Li2SO4·H2O (P21, #4)
functional: r2SCAN
bulk elastic modulus: 31 GPa
experiment: bulk modulus 25.4 GPa (single crystal, 298 K, Reuss value from measured single-crystal elastic constants)

YFe2Al (Pmma)
functional: r2SCAN
bulk elastic modulus: 90 GPa